First-principles data

## Mg4MnO5 (space group Immm)
HSE06 results
net spin moment: 0.00 μB per atom